Relaxed structures from a DFT study of Ta on Si's site at the C core of the 30° Shockley partial in SiC (F-43m)

They can include metastable forms and reference structures, such as a clean host or a free molecule. Learned potentials proposed many of the starting structures, and made any amorphous part.

The defect in the dipole's cell (C288Si287Ta, net moment 1 μB), relaxed in r2SCAN:
576
Lattice="16.4965 -15.1155 0.7512 15.6266 15.1155 -0.6638 0 0 12.3218" pbc="T T T"
C 9.606 7.232 -0.274
Si 20.341 5.346 -0.168
C 20.322 7.226 -0.174
Si 11.405 7.856 -0.19
Si 22.092 7.858 -0.228
C 11.423 9.749 -0.17
C 16.856 2.197 -0.054
Si 13.284 2.826 -0.087
Si 18.62 2.83 -0.08
C 13.227 4.711 -0.143
C 18.574 4.714 -0.126
Si 15.008 5.338 -0.123
C 14.988 7.224 -0.134
Si 16.768 7.849 -0.13
C 16.77 9.735 -0.106
Si 13.219 10.371 -0.11
Si 18.546 10.357 -0.125
C 18.563 12.242 -0.075
Si 16.939 0.311 0.034
C 13.266 12.262 -0.04
Si 15.064 12.897 -0.021
C 9.977 -0.365 0.131
C 15.177 -0.321 0.056
Si 11.675 0.297 0.054
C 13.503 -2.838 0.174
Si 9.992 -2.261 0.24
Si 20.632 -2.185 0.178
C 22.516 -5.324 0.311
C 24.321 -2.757 0.331
Si 8.253 -4.817 0.37
Si 24.312 -4.676 0.384
C 8.273 -2.993 0.367
C 6.463 -5.392 0.453
Si 4.698 -2.247 0.54
C 4.716 -0.353 0.637
Si 26.147 -2.172 0.65
Si 3.03 0.314 0.73
C 31.68 -0.322 0.839
Si 29.925 0.317 0.893
C 3.197 2.209 0.888
Si 4.994 2.824 0.927
C 26.303 -0.284 0.952
C 5.087 4.717 1.044
Si 26.522 2.894 1.135
C 26.545 4.766 1.168
Si 6.885 5.356 1.156
Si 8.709 7.882 1.236
C 7.358 -0.496 1.265
C 8.819 2.142 1.283
C 24.751 2.348 1.255
C 10.532 4.709 1.329
Si 22.995 5.387 1.286
C 22.984 7.255 1.295
Si 10.609 2.824 1.396
Si 21.272 2.845 1.4
C 15.906 4.711 1.426
C 21.236 4.729 1.363
Si 12.327 5.34 1.381
Si 17.68 5.339 1.415
C 12.307 7.229 1.364
C 17.659 7.223 1.405
Si 19.433 7.848 1.377
Si 14.096 7.853 1.403
C 14.106 9.743 1.43
C 19.43 9.73 1.397
Si 15.892 10.368 1.445
C 23.087 -0.308 1.489
C 14.187 2.194 1.477
C 19.517 2.206 1.464
Si 15.958 2.825 1.475
C 15.932 12.259 1.506
Si 17.717 12.891 1.494
C 12.529 -0.327 1.63
C 17.846 -0.318 1.585
Si 9.011 0.23 1.599
Si 14.286 0.307 1.59
Si 19.601 0.32 1.551
Si 24.726 0.529 1.59
C 14.397 -12.903 1.69
Si 16.177 -12.272 1.666
C 16.228 -10.382 1.728
Si 18.013 -9.752 1.736
Si 16.222 -4.719 1.741
C 16.175 -2.834 1.693
Si 12.615 -2.214 1.715
Si 17.944 -2.203 1.686
Si 12.69 -9.737 1.779
C 12.691 -7.858 1.799
C 18.031 -7.863 1.763
Si 14.465 -7.231 1.767
Si 19.817 -7.234 1.796
C 14.448 -5.348 1.757
C 19.81 -5.344 1.78
Si 10.891 -4.739 1.822
Si 21.596 -4.707 1.826
C 10.858 -2.857 1.79
C 21.556 -2.82 1.762
Si 7.357 -2.309 1.847
Si 23.333 -2.157 1.783
C 23.406 -7.864 1.906
Si 9.136 -7.249 1.898
C 9.125 -5.38 1.912
C 25.218 -5.325 1.961
Si 5.576 -4.768 2.008
C 5.586 -2.893 2.035
Si 27.025 -4.723 2.109
Si 5.749 0.235 2.093
C 27.065 -2.831 2.185
Si 28.882 -2.215 2.26
C 2.185 -0.327 2.272
Si 0.436 0.314 2.322
C 29.028 -0.321 2.412
C 5.835 2.111 2.449
Si 27.295 0.325 2.501
C 27.377 2.225 2.644
C 7.821 4.77 2.744
Si 25.66 5.385 2.731
Si 23.89 2.948 2.824
C 23.877 4.8 2.814
Si 9.638 5.353 2.842
C 9.617 7.247 2.805
C 22.164 2.226 2.94
Ta 7.76 2.719 2.864
C 13.225 4.708 2.939
Si 20.343 5.349 2.911
C 14.989 7.225 2.947
C 20.324 7.23 2.906
Si 11.412 7.866 2.89
Si 22.095 7.865 2.851
C 11.423 9.758 2.911
Si 22.222 0.333 3.04
C 11.497 2.182 2.98
C 16.859 2.198 3.026
Si 13.282 2.82 2.998
Si 18.621 2.831 2.999
C 18.576 4.716 2.954
Si 15.008 5.337 2.959
Si 16.77 7.851 2.951
C 16.777 9.74 2.974
Si 13.218 10.375 2.973
Si 18.557 10.364 2.956
C 13.259 12.266 3.044
C 18.598 12.256 3.006
C 15.194 -0.321 3.134
C 20.486 -0.309 3.118
Si 11.598 0.296 3.148
Si 16.948 0.312 3.112
Si 15.056 12.897 3.062
C 17.05 -12.906 3.197
Si 18.838 -12.274 3.201
Si 15.274 -2.206 3.222
C 9.8 -0.356 3.24
Si 13.526 -12.265 3.25
C 13.566 -10.377 3.303
C 18.901 -10.385 3.278
Si 20.692 -9.755 3.329
Si 15.344 -9.748 3.279
C 15.354 -7.862 3.302
Si 17.134 -7.232 3.301
C 11.788 -5.36 3.346
C 17.121 -5.347 3.289
Si 13.554 -4.724 3.299
Si 18.901 -4.717 3.304
C 13.514 -2.842 3.253
C 18.855 -2.831 3.25
Si 9.951 -2.233 3.326
Si 20.628 -2.191 3.264
C 10.032 -7.866 3.411
C 20.719 -7.863 3.351
Si 11.803 -7.237 3.352
Si 22.509 -7.226 3.426
C 22.52 -5.323 3.395
C 24.33 -2.747 3.408
C 6.456 -5.375 3.534
Si 8.219 -4.74 3.456
Si 24.316 -4.672 3.464
C 8.181 -2.82 3.458
Si 4.764 -2.253 3.625
Si 26.177 -2.184 3.728
C 4.939 -0.36 3.713
Si 3.137 0.297 3.804
C 31.653 -0.323 3.927
C 26.419 -0.317 4.044
Si 29.903 0.318 3.985
Si 24.773 0.528 3.955
C 3.236 2.195 3.985
Si 5.026 2.817 4.051
C 5.103 4.712 4.122
Si 26.536 2.902 4.22
C 24.781 2.342 4.341
C 26.55 4.771 4.25
Si 6.903 5.346 4.279
Si 8.711 7.882 4.321
C 10.526 4.693 4.414
C 21.234 4.73 4.444
Si 22.992 5.39 4.372
C 12.306 7.225 4.443
C 22.983 7.257 4.375
C 8.86 2.07 4.541
C 19.513 2.206 4.545
Si 10.608 2.793 4.511
Si 21.268 2.847 4.483
C 15.907 4.711 4.507
Si 12.322 5.333 4.464
Si 17.681 5.338 4.495
C 17.659 7.223 4.486
Si 19.433 7.847 4.459
Si 14.096 7.851 4.484
C 14.107 9.742 4.509
C 19.429 9.728 4.482
Si 15.893 10.368 4.524
C 23.197 -0.272 4.595
Si 19.59 0.32 4.641
C 14.191 2.194 4.557
Si 15.96 2.825 4.555
C 15.934 12.259 4.581
Si 17.72 12.892 4.567
Si 16.173 -12.27 4.75
C 12.537 -0.331 4.68
C 17.838 -0.318 4.67
Si 14.291 0.307 4.653
C 14.391 -12.902 4.772
C 16.227 -10.38 4.81
Si 18.012 -9.749 4.819
C 18.031 -7.86 4.844
Si 14.466 -7.23 4.849
C 14.447 -5.348 4.84
Si 16.221 -4.719 4.823
C 10.86 -2.865 4.848
C 16.173 -2.834 4.776
C 21.573 -2.807 4.842
Si 12.615 -2.218 4.783
Si 17.941 -2.203 4.769
Si 12.693 -9.734 4.861
C 12.692 -7.855 4.882
Si 19.819 -7.231 4.879
C 19.815 -5.34 4.861
Si 10.892 -4.744 4.89
Si 21.603 -4.7 4.908
Si 23.362 -2.139 4.871
Si 8.969 0.218 4.879
C 23.411 -7.869 4.998
Si 9.136 -7.252 4.959
C 9.127 -5.385 4.958
C 25.218 -5.326 5.043
Si 5.574 -4.773 5.102
Si 7.341 -2.304 5.11
Si 27.024 -4.724 5.196
C 5.579 -2.904 5.151
C 27.06 -2.832 5.28
Si 28.875 -2.209 5.349
C 2.198 -0.325 5.318
Si 0.445 0.314 5.38
Si 5.729 0.28 5.36
C 29.004 -0.315 5.516
Si 27.248 0.337 5.602
C 5.972 2.174 5.577
C 7.351 -0.496 5.693
C 27.376 2.23 5.73
C 7.815 4.67 5.845
Si 25.655 5.387 5.811
Si 7.823 2.756 5.914
Si 23.895 2.906 5.892
C 23.88 4.779 5.889
Si 9.612 5.327 5.925
C 9.609 7.231 5.885
Si 22.092 7.858 5.933
C 22.16 2.227 6.015
C 13.229 4.71 6.021
C 18.574 4.714 6.036
Si 15.009 5.338 6.04
Si 20.341 5.346 5.993
C 14.989 7.225 6.027
C 20.322 7.225 5.988
Si 11.406 7.856 5.971
Si 16.769 7.85 6.031
C 11.424 9.75 5.99
Si 18.549 10.36 6.037
Si 22.256 0.345 6.102
C 11.531 2.179 6.073
C 16.857 2.197 6.109
Si 13.294 2.824 6.084
Si 18.62 2.83 6.081
C 16.772 9.737 6.055
Si 13.219 10.371 6.051
C 18.569 12.247 6.088
C 13.267 12.262 6.121
Si 15.065 12.897 6.14
C 15.178 -0.32 6.218
C 20.503 -0.302 6.182
Si 11.685 0.292 6.224
Si 16.939 0.311 6.195
C 17.055 -12.905 6.273
Si 13.524 -12.266 6.335
Si 18.846 -12.274 6.287
C 13.503 -2.838 6.336
C 18.858 -2.829 6.328
Si 15.268 -2.205 6.303
Si 20.631 -2.185 6.339
C 9.996 -0.388 6.316
C 13.566 -10.377 6.384
C 18.904 -10.384 6.353
Si 20.697 -9.76 6.412
Si 15.344 -9.748 6.361
C 15.355 -7.862 6.383
C 20.72 -7.866 6.431
Si 11.799 -7.233 6.433
Si 17.134 -7.232 6.382
C 11.779 -5.354 6.429
C 17.122 -5.346 6.37
Si 13.549 -4.722 6.38
Si 18.902 -4.715 6.384
Si 9.999 -2.269 6.41
C 10.023 -7.854 6.492
Si 22.51 -7.229 6.512
C 22.518 -5.327 6.478
Si 8.255 -4.82 6.532
Si 24.313 -4.676 6.547
C 8.277 -2.999 6.53
C 24.321 -2.758 6.493
C 6.464 -5.393 6.615
Si 4.707 -2.238 6.708
Si 26.147 -2.172 6.811
C 4.738 -0.337 6.812
Si 3.049 0.317 6.898
C 31.68 -0.322 7.001
C 26.302 -0.285 7.113
Si 29.925 0.317 7.054
C 3.24 2.21 7.064
Si 5.061 2.824 7.124
C 5.1 4.715 7.21
Si 26.521 2.895 7.296
C 26.544 4.766 7.329
Si 6.906 5.324 7.347
C 7.372 -0.505 7.429
C 24.751 2.348 7.416
Si 22.995 5.387 7.447
Si 8.709 7.875 7.4
C 8.795 2.139 7.51
C 10.528 4.699 7.491
C 21.236 4.729 7.524
Si 12.319 5.334 7.543
C 12.305 7.225 7.525
C 22.984 7.255 7.456
Si 19.433 7.849 7.539
C 14.192 2.194 7.646
C 19.517 2.206 7.626
Si 10.58 2.808 7.561
Si 15.96 2.825 7.639
Si 21.272 2.845 7.561
C 15.906 4.711 7.588
Si 17.68 5.339 7.576
C 17.659 7.224 7.567
Si 14.094 7.851 7.565
C 14.105 9.742 7.591
C 19.431 9.73 7.559
Si 15.892 10.368 7.606
C 17.846 -0.318 7.747
C 23.087 -0.308 7.65
Si 19.601 0.321 7.712
C 15.933 12.259 7.667
Si 17.718 12.893 7.654
Si 16.178 -12.271 7.829
Si 17.944 -2.202 7.847
C 12.535 -0.33 7.798
Si 9.009 0.258 7.757
Si 14.289 0.307 7.755
Si 24.726 0.529 7.751
C 14.398 -12.903 7.851
C 16.229 -10.381 7.889
Si 18.013 -9.751 7.899
Si 12.689 -9.737 7.94
C 18.03 -7.863 7.924
Si 14.465 -7.231 7.928
C 14.447 -5.348 7.918
C 19.81 -5.344 7.941
Si 16.221 -4.719 7.902
C 16.174 -2.834 7.854
C 21.555 -2.819 7.924
Si 12.616 -2.215 7.88
Si 23.333 -2.157 7.945
C 12.691 -7.857 7.96
Si 19.817 -7.234 7.959
Si 10.892 -4.741 7.986
Si 21.596 -4.707 7.989
C 10.862 -2.862 7.958
Si 7.361 -2.308 8.009
C 23.414 -7.883 8.075
Si 9.137 -7.25 8.059
C 9.126 -5.382 8.075
C 25.219 -5.329 8.123
Si 5.577 -4.766 8.17
C 5.59 -2.893 8.198
Si 27.025 -4.726 8.271
C 27.064 -2.833 8.346
Si 5.797 0.271 8.271
Si 28.881 -2.216 8.421
C 2.189 -0.326 8.431
Si 0.439 0.315 8.482
C 29.027 -0.322 8.572
Si 27.294 0.324 8.662
C 5.988 2.154 8.655
C 27.375 2.225 8.804
C 7.812 4.667 8.923
Si 25.66 5.385 8.893
Si 7.814 2.749 8.951
Si 23.89 2.948 8.985
C 23.877 4.8 8.975
Si 9.608 5.323 9.001
C 9.608 7.229 8.967
Si 22.095 7.866 9.012
C 11.487 2.182 9.142
C 22.164 2.226 9.101
C 13.221 4.707 9.101
C 18.576 4.716 9.115
Si 15.005 5.336 9.12
Si 20.344 5.349 9.072
C 14.988 7.224 9.108
C 20.325 7.23 9.067
Si 11.403 7.856 9.051
Si 16.769 7.851 9.111
C 16.777 9.74 9.135
C 11.42 9.751 9.072
Si 13.215 10.371 9.133
Si 18.558 10.365 9.116
Si 22.222 0.334 9.201
C 16.861 2.197 9.188
Si 13.272 2.819 9.16
Si 18.622 2.831 9.161
C 13.258 12.263 9.204
C 18.599 12.258 9.166
Si 15.054 12.896 9.221
C 15.196 -0.322 9.297
C 20.486 -0.308 9.279
Si 11.591 0.299 9.309
Si 16.949 0.311 9.274
C 17.057 -12.905 9.355
Si 13.524 -12.265 9.41
Si 18.851 -12.273 9.363
C 18.903 -10.383 9.437
Si 15.343 -9.747 9.439
C 17.12 -5.346 9.45
C 13.515 -2.843 9.417
C 18.854 -2.831 9.411
Si 15.275 -2.207 9.384
Si 20.627 -2.191 9.424
C 9.794 -0.346 9.398
C 13.565 -10.376 9.463
Si 20.697 -9.758 9.491
C 15.353 -7.861 9.463
C 20.719 -7.863 9.511
Si 11.803 -7.237 9.514
Si 17.133 -7.231 9.461
C 11.788 -5.361 9.51
Si 13.555 -4.725 9.461
Si 18.9 -4.716 9.464
Si 9.948 -2.224 9.487
C 10.032 -7.866 9.573
Si 22.512 -7.232 9.586
C 22.52 -5.326 9.555
Si 8.219 -4.738 9.618
Si 24.316 -4.674 9.625
C 8.181 -2.819 9.621
C 24.33 -2.748 9.569
C 6.456 -5.375 9.695
Si 4.766 -2.247 9.782
Si 26.177 -2.185 9.889
C 4.944 -0.351 9.869
Si 3.14 0.302 9.96
C 31.651 -0.323 10.084
Si 29.902 0.317 10.143
Si 24.772 0.528 10.116
C 3.252 2.198 10.138
C 26.419 -0.317 10.205
Si 5.06 2.814 10.19
C 5.099 4.711 10.282
Si 26.535 2.902 10.381
C 26.55 4.77 10.411
Si 6.9 5.33 10.413
C 24.78 2.342 10.502
Si 22.993 5.39 10.534
C 22.983 7.257 10.536
Si 8.707 7.877 10.478
C 8.747 2.129 10.59
Si 10.556 2.798 10.642
Si 21.268 2.847 10.644
C 10.517 4.693 10.574
C 21.235 4.73 10.605
Si 12.314 5.33 10.623
C 12.302 7.222 10.605
C 17.658 7.222 10.647
Si 14.092 7.849 10.644
Si 19.432 7.847 10.619
C 19.428 9.727 10.642
C 14.188 2.193 10.716
C 19.514 2.206 10.706
Si 15.959 2.824 10.715
C 15.906 4.71 10.667
Si 17.68 5.338 10.656
C 14.105 9.74 10.669
Si 15.891 10.367 10.684
C 15.932 12.258 10.741
Si 17.717 12.892 10.724
C 12.535 -0.33 10.841
C 17.839 -0.318 10.832
C 23.197 -0.271 10.756
Si 14.289 0.307 10.813
Si 19.59 0.321 10.802
C 14.389 -12.902 10.93
Si 16.171 -12.269 10.905
C 16.174 -2.835 10.937
Si 12.615 -2.216 10.944
Si 17.942 -2.203 10.93
C 16.225 -10.38 10.968
Si 12.693 -9.735 11.022
Si 18.01 -9.747 10.976
C 12.693 -7.856 11.043
C 18.03 -7.859 11.003
Si 14.466 -7.231 11.01
Si 19.817 -7.23 11.036
C 14.448 -5.348 11.002
C 19.814 -5.339 11.02
Si 16.221 -4.719 10.984
C 10.859 -2.86 11.008
C 21.572 -2.806 11.002
Si 23.362 -2.139 11.032
Si 8.93 0.261 10.999
Si 9.137 -7.251 11.121
C 9.126 -5.383 11.12
Si 10.892 -4.741 11.05
Si 21.602 -4.698 11.066
C 23.412 -7.88 11.152
C 25.217 -5.328 11.204
Si 5.573 -4.772 11.261
C 5.577 -2.904 11.309
Si 7.337 -2.299 11.268
Si 27.023 -4.726 11.356
C 27.059 -2.833 11.44
Si 28.875 -2.21 11.509
C 2.192 -0.326 11.472
Si 0.44 0.314 11.536
Si 5.713 0.284 11.518
C 29.004 -0.316 11.676
C 5.936 2.176 11.75
C 7.336 -0.487 11.849
Si 27.248 0.337 11.762
C 27.376 2.23 11.891
Si 7.762 2.784 12.005
C 7.8 4.684 11.998
Si 25.656 5.388 11.972
Si 23.895 2.907 12.054
C 23.88 4.779 12.05
Si 9.606 5.33 12.08
C 11.509 2.185 12.214
C 22.161 2.227 12.176
C 20.503 -0.302 12.343
Si 22.257 0.345 12.263
C 17.047 -12.905 12.425
Si 18.835 -12.272 12.428
Si 13.524 -12.266 12.494
C 13.567 -10.377 12.545
C 18.899 -10.382 12.51
Si 15.344 -9.748 12.521
C 15.355 -7.862 12.544
Si 17.135 -7.232 12.542
C 17.123 -5.347 12.531
Si 13.549 -4.722 12.541
Si 18.902 -4.715 12.544
C 18.858 -2.829 12.489
Si 15.268 -2.206 12.464
Si 20.692 -9.757 12.562
C 20.717 -7.863 12.588
Si 11.799 -7.233 12.594
C 11.779 -5.353 12.589
C 10.024 -7.854 12.653
Si 22.508 -7.225 12.66
